DFT results

PBEsol ΔSCF on r2SCAN+rVV10 geometries gives a B atom (bonded to 3 Cl, and to Rh of the surface) of intact adsorbed BCl3 on bare Rh(111) surface (coverage 1.01 × 10¹⁴ cm⁻²) (remark: its lab check passed, but had no case like this; at best metastable, as a reacted form is lower) a B 1s core-level binding energy (CLBE, Fermi-level reference, aligned to one measured peak) of 191.14 eV. PBEsol ΔSCF on r2SCAN+rVV10 geometries gives a B atom (in B2H6; bonded to 4 H, and to Zr of the surface) of reacted B2H6 (rearranged) on hydroxylated (-111) surface of monoclinic ZrO2 with 4.5 bridging OH groups per nm² (coverage 0.75 × 10¹⁴ cm⁻²) (remark: its lab check passed, but had no case like this; other products may be lower) a B 1s core-electron binding energy (CEBE) from the adsorbate-free substrate's vacuum level on a scale anchored to one measured line of 193.58 eV.